Rb6SeTe2 in Immm / DFT (PBEsol) / mean distance from Te to its 8 nearest neighbours 3.629 Å